DFT results

We ran PBEsol on a (101)-oriented RuCo4Al5 surface (P4/mmm) (film thickness 11.2 Å) and found that its magnetization M is 0.18 μB per atom.
We ran PBEsol on TiVO4 (Pmc21) and found that its magnetization M is 0.16 μB per atom.
When a two-dimensional (2D) nanosheet of FePd2O6 (P-31m) (N = 3 layers) is calculated with rVV10, the magnetization M is 0.22 μB per atom.
We ran PBEsol on the (100) surface of D022 VAl3 (I4/mmm) (7.5 Å film) and found that its magnetization M is 0.11 μB per atom.
When RaMnSbF (P4/nmm) is calculated with HSE06 (remark: not the ground state), the magnetization M is 1.24 μB per atom.
When FeCu8 (I4/mmm) is calculated with HSE12 (remark: not the ground state), the magnetization M is 0.39 μB per atom.
We ran HSEsol on a (11-20)-oriented Eu2H3Br surface (P-3m1) (film thickness 7.9 Å) and found that its magnetization M is 2.33 μB per atom.
When Heusler TiCo2Si is calculated with PBEsol, the magnetization M is 0.49 μB per atom. Measurements on TiCo2Si (Fm-3m) find a saturation moment per atom of 0.49 μB (L2_1).